α-quartz SiO2(10-10) with 7.6 vicinal silanols per nm², surface O atom (bonded to 2 Si; 1.6 Å below the surface's top heavy atom; one of 5 alike) by PBEsol ΔSCF on r2SCAN+rVV10 geometries (remark: its lab check passed, but had no case like this) -> O 1s core ionization energy (vacuum-level reference, calibrated using one measured peak) 538.38 eV, XPS chemical shift of O 1s from the substrate component 0.30 eV
bare monoclinic HfO2(-111), surface O atom (bonded to H and 2 Hf; 0.1 Å above the adsorbate-free surface's top heavy atom) beside reacted H2S (split into SH (on Hf) and H (on O)), coverage 0.76 per nm² by HSE06 ΔSCF on r2SCAN+rVV10 geometries (remark: its lab check passed, but had no case like this; other products may be lower) -> O 1s XPS peak position on a binding-energy scale zeroed at the adsorbate-free surface's vacuum level and calibrated with one measured line 537.03 eV, XPS chemical shift of O 1s from the substrate component 1.54 eV